First-principles data

We ran EAM (force field) on the (11-20) surface of TiTa2Mo6 in P-31m (7.7 Å film) and found that its γ_surf is 2.42 J/m2.

We ran HISS on a Ta_{Rh} center in intermetallic NbRh3 in Pm-3m (x_Ta = 3.7%) (remark: doubtful: the cell isn't fully relaxed) and found that its N(E) within ~0.4 eV of E_F is 0.386 states/eV per atom.

We ran DFT-r2SCAN on SnCs2Cl2I2 in I4/mmm and found that its hole conductivity effective mass (directional harmonic mean) is 0.283 m_0.

We ran DFT-PBEsol on an In_{Pd} center in intermetallic VPd3 in P63/mmc (site fraction 1/18) and found that its N(E) within ~0.4 eV of E_F is 0.969 states/eV per atom, its spin polarization near the Fermi level is 48.24 %, its net spin magnetic moment per cell is 7.322 μ_B and its maximum atom-resolved spin moment is 1.199 μ_B.

We ran DFT-HSE06 on a (010)-oriented surface of cobalt silicide (Co3Si) in Cmcm (film thickness 3.7 Å) (remark: doubtful: the cells may be in different spin or electronic states, so their differences needn't come from the stated change) and found that its N(E) within ~0.2 eV of E_F is 0.170 states/eV per atom, its spin polarization near the Fermi level is 56.20 % and its maximum atom-resolved spin moment is 1.825 μ_B.

We ran DFT-PBEsol on an Al_{In} center in intermetallic Cu3In in C2/m (site fraction 1/8) and found that its substitutional energy is -0.78 eV.

When the (110) surface of NiAsO4 in I41md (13.2 Å film) is calculated with DFT-HSE06 (remark: doubtful: it includes the strain energy of another functional's geometry), the γ_surf is 0.54 J/m2.

When a neutral V_{Ru} center in monostrontium ruthenate (SrRuO3) in R-3c (30-atom cell, μ_i = μ_i(pure element)) is calculated with DFT-r2SCAN, the defect formation enthalpy ΔH_f is 2.14 eV.

When gadolinium zinc oxide (Gd2ZnO4) in C2/m is calculated with HISS, the calculated largest gap near E_F is 5.282 eV, the calculated highest occupied to lowest unoccupied eigenvalue gap is 5.282 eV and the maximum atom-resolved spin moment is 6.923 μ_B.

When intermetallic TiIr3(10-11) surface in P63/mmc (film thickness 9.6 Å) is calculated with PET-MAD-S 1.6 (machine-learned potential), the γ_surf is 3.27 J/m2.

We ran TM on ordered RhAl0.125Ga0.875 in R3 (remark: doubtful: it includes the strain energy of another functional's geometry) and found that its formation energy referenced to the P213 phases of RhAl and RhGa is 0.127 meV/atom.

When intermetallic Ni3Cu4(001) surface in C2/m (film thickness 15.6 Å) is calculated with DFT-PBEsol, the work function is 4.53 eV.

When a neutral Ga_{Ge} center (5-fold site) in barium silver gallium germanide (Ba2AgGa4Ge3) in P-4m2 (30-atom simulation cell) is calculated with DFT-HSE06, the N(E) within ~0.4 eV of E_F is 0.286 states/eV per atom.

We ran r2SCAN+SOC on a Zr_{Ta} center (8-fold site) in intermetallic TaMo in I4/mmm (site fraction 1/16) (remark: doubtful: it includes the strain energy of another functional's geometry) and found that its substitutional energy is 0.69 eV.

When Nb3Cr in Fm-3m is calculated with DFT-r2SCAN, the lattice constant a is 6.393 angstrom.

When a neutral V_{Sc} center in intermetallic ScZrZn2 in Fm-3m (32-atom cell, μ_i = μ_i(pure element)) is calculated with DFT-PBEsol, the defect formation enthalpy ΔH_f is 2.55 eV.

We ran BEEF-vdW on intermetallic Re4Al11 in P-1 and found that its N(E) within ~0.4 eV of E_F is 0.226 states/eV per atom.

When an ultrathin sheet of hafnium(IV) sulfide (HfS2) in R-3m (2 layers thick) is calculated with r2SCAN+rVV10, the ionization potential is 6.69 eV.

We ran DFT-HSE06 on intermetallic Ta4Mo3(0001) surface in R-3m (film thickness 19.6 Å) and found that its N(E) within ~0.2 eV of E_F is 0.630 states/eV per atom.

When LuScMn2Ru2Si4 in C222 is calculated with MS1 (remark: doubtful: it includes the strain energy of another functional's geometry), the formation energy per atom is -0.67 eV atom⁻¹.

We ran DFT-PBEsol on an Y_{Zr} center in barium zirconium oxide (BaZrO3) in I4/mcm (site fraction 1/8) and found that its substitutional energy is 3.00 eV.

We ran DFT-PBEsol on ordered Mg4AuCu2Al0.5Ga0.5 in P2/m (remark: doubtful: the cell and its end members may not have kept one structure) and found that its formation energy referenced to the R-3m phases of Mg4AuCu2Ga and Mg4AuCu2Al is -0.287 meV/atom.

We ran DFT-r2SCAN on ordered Ta0.25Nb0.75P2 in P1 and found that its formation energy referenced to the C2/m phases of NbP2 and TaP2 is -0.398 meV/atom.

When a neutral Ge vacancy in Ru4Zn2GaGe in P4/mmm (32-atom cell) is calculated with DFT-HSE06, the N(E) within ~0.4 eV of E_F is 0.874 states/eV per atom.

We ran DFT-r2SCAN on intermetallic IrRh3(111) surface in Pm-3m (film thickness 8.8 Å) and found that its mean NN distance is 2.655 angstrom, its slab thickness between the outermost nuclei is 6.487 angstrom and its separation of the closest pair of atoms is 2.651 angstrom.

We ran r2SCAN+D3(BJ) on an In_{Mo} center (next to 2 Mo, 5 Se and 1 Te) in ordered MoSe1.5Te0.5 in Pm (site fraction 1/8) and found that its substitutional energy is 1.74 eV.

When a (11-20) film of Mg2InN (about 8 Å thick (on the ordered crystal's own axes), with Al for the outermost In) is calculated with DFT-HSE06 (remark: doubtful), the N(E) within ~0.2 eV of E_F is 0.169 states/eV per atom.

We ran DFT-r2SCAN on intermetallic Mg3LaRh8 in Cm and found that its lattice constant a is 9.014 angstrom, its cell parameter along the b axis is 5.204 angstrom and its length of lattice vector c is 9.070 angstrom.

We ran r2SCAN+D4 on a neutral In_{i} center in intermetallic MgIn8Bi6 in R-3 (30-atom simulation cell) and found that its N(E) within ~0.4 eV of E_F is 0.411 states/eV per atom.

We ran PBEsol+D3(BJ) on a Li_{Zn} center (site 1 of 3) in calcium zinc oxide (CaZn7O8) in P3m1 (x_Li = 14.3%) (remark: doubtful) and found that its net spin magnetic moment per cell is 0.006 μ_B and its maximum atom-resolved spin moment is 0.001 μ_B.

We ran DFT-PBEsol on a Hg_{Tl} center in lithium thallium iodide (Li2TlI3) in P-4m2 (site fraction 1/4) (remark: doubtful) and found that its net spin magnetic moment per cell is 0.333 μ_B and its maximum atom-resolved spin moment is 0.074 μ_B.

We ran DFT-r2SCAN on SnGe2Se2Te(110) surface in Cmc21 (film thickness 17.1 Å) and found that its ionization potential is 4.57 eV.